r²SCAN gives V_In + 3 H near the a-HfO2/a-In3GaZn2O8 interface (a-In3GaZn2O8 side of interface 1, d = 3.2 Å) (remark: one site in one model; one charge is only metastable; the glass itself may hold the carrier; the same calculation in HSE06 missed its lab check) an ε(+2/0) − E_VBM, a-In3GaZn2O8 of -0.27 eV.